Computed values

Calculations on the surface step CHCHCCHCHCHCC* + O* → CHCHCCCHCHCC* + OH* on the (100) face of rhodium with harmonic transition-state theory on rev-vdW-DF2 (remark: this method missed its lab check on barriers) yield a log10 of the forward rate coefficient in s⁻¹ per surface site at 200 °C, for unit coverages of the reactants of -0.5, a log10 of the forward rate coefficient in s⁻¹ per surface site at 300 °C, for unit coverages of the reactants of 1.9, a log10 of the forward rate coefficient in s⁻¹ per surface site at 400 °C, for unit coverages of the reactants of 3.5 and a common logarithm of the rate constant of the back reaction in s⁻¹ per site, at 300 °C and unit coverages of 2.7.

With harmonic transition-state theory on optB88-vdW//rev-vdW-DF2, we obtain for the reaction Ru(C6H6)(chd)* + O* → Ru(cyclo[CCHCHCHCHCH])(chd)* + OH* on Ru(0001) precovered with 7.5 O per nm² (1.59 nm² cell, chd: 1,3-cyclohexadiene) (remark: the same calculation in rev-vdW-DF2 missed its lab check on clean surfaces' barriers; a lower path, on which other bonds change too, may exist; may be too fast, as any rise to the separated fragments isn't counted) a log10 of the forward rate coefficient in s⁻¹ per surface site at 200 °C, for unit coverages of the reactants of -0.8, a log10 of the forward rate coefficient in s⁻¹ per surface site at 300 °C, for unit coverages of the reactants of 1.6 and a log10 of the forward rate coefficient in s⁻¹ per surface site at 400 °C, for unit coverages of the reactants of 3.3.

Calculations on cyclo[CCH2CH2CHCHCHCH2CH]* + O* → cyclo[CCH2CH2CCHCH2CHCH]* + OH* on Ir(100) with harmonic transition-state theory on optB88-vdW//rev-vdW-DF2 (remark: the same calculation in rev-vdW-DF2 missed its lab check on barriers) yield a log10 of the forward rate coefficient in s⁻¹ per surface site at 200 °C, for unit coverages of the reactants of 4.8, a log10 of the forward rate coefficient in s⁻¹ per surface site at 300 °C, for unit coverages of the reactants of 6.1, a log10 of the forward rate coefficient in s⁻¹ per surface site at 400 °C, for unit coverages of the reactants of 7.1 and a common logarithm of the rate constant of the back reaction in s⁻¹ per site, at 300 °C and unit coverages of 4.3.